{"formula": "Pd₂Al₃", "sg": "P3̄m1", "case": "exchange of a host Al atom with a neighboring Al vacancy, migration path within the Al 2d sublattice, length 2.86 Å, fractional vector [0.33, 0.67, -0.29]", "xc": "RPBE + a wind-force scattering model", "remark": "the same calculation in r2SCAN missed its lab check; its sign is often wrong in transition metals", "electron-wind coefficient K, the wind's effective charge times the resistivity (negative if pushed along the electron flow) (current along the jump) [μΩ cm]": -132}
{"formula": "Ru", "sg": "P6₃/mmc", "case": "exchange of a solute Co atom with a neighboring Ru vacancy, hop length 2.64 Å, hop vector (0.33, 0.67, 0.5) in units of the lattice vectors a, b, c", "xc": "RPBE + a wind-force scattering model", "remark": "the same calculation in r2SCAN missed its lab check; the functionals differ widely; its sign is often wrong in transition metals", "electron-wind coefficient K, the wind's effective charge times the resistivity (negative if pushed along the electron flow) (current along the jump) [μΩ cm]": 125}
{"formula": "Ta", "sg": "Im3̄m", "case": "exchange of a solute Mg atom with a neighboring Ta vacancy, hop length 2.86 Å, hop vector (0.5, 0.5, 0.5) in units of the lattice vectors a, b, c", "xc": "PBEsol + a wind-force scattering model", "remark": "the same calculation in r2SCAN missed its lab check; its sign is often wrong in transition metals", "electron-wind coefficient K, the wind's effective charge times the resistivity (negative if pushed along the electron flow) (current along the jump) [μΩ cm]": 57}
{"formula": "Nb", "sg": "Im3̄m", "case": "exchange of a solute Fe atom with a neighboring Nb vacancy, hop length 2.86 Å, hop vector (0.5, 0.5, 0.5) in units of the lattice vectors a, b, c", "xc": "RPBE + a wind-force scattering model", "remark": "the same calculation in r2SCAN missed its lab check; its sign is often wrong in transition metals", "electron-wind coefficient K, the wind's effective charge times the resistivity (negative if pushed along the electron flow) (current along the jump) [μΩ cm]": 74}
{"formula": "Ag", "sg": "Fm-3m", "case": "jump of one solute V atom into a neighboring Ag vacancy, 2.9 Å jump with fractional vector 0, 0.5, 0.5", "xc": "PBEsol + a wind-force scattering model", "remark": "the same calculation in r2SCAN missed its lab check; the functionals differ widely; not relaxed in its magnetic state", "electron-wind coefficient K, the wind's effective charge times the resistivity (negative if pushed along the electron flow) (current along the jump) [μΩ cm]": -527}
{"formula": "Au", "sg": "Fm-3m", "case": "jump of one solute In atom into a neighboring Au vacancy, 2.92 Å jump with fractional vector 0, 0.5, 0.5", "xc": "r2SCAN + a wind-force scattering model", "remark": "this method missed its lab check", "electron-wind coefficient K, the wind's effective charge times the resistivity (negative if pushed along the electron flow) (current along the jump) [μΩ cm]": -134}
{"formula": "TaSi2", "sg": "P6222", "case": "jump of one host Si atom into a neighboring Si vacancy, 2.62 Å jump with fractional vector 0.32, 0.63, 0", "xc": "r2SCAN + a wind-force scattering model", "remark": "this method missed its lab check; the calculated sign isn't robust; its sign is often wrong in transition metals", "electron-wind coefficient K, the wind's effective charge times the resistivity (negative if pushed along the electron flow) (current along the jump) [μΩ cm]": 18}
{"formula": "Al", "sg": "Fm-3m", "case": "jump of one solute Zr atom into a neighboring Al vacancy, 2.83 Å jump with fractional vector 0, 0.5, 0.5", "xc": "RPBE + a wind-force scattering model", "remark": "the same calculation in r2SCAN missed its lab check", "electron-wind coefficient K, the wind's effective charge times the resistivity (negative if pushed along the electron flow) (current along the jump) [μΩ cm]": -708}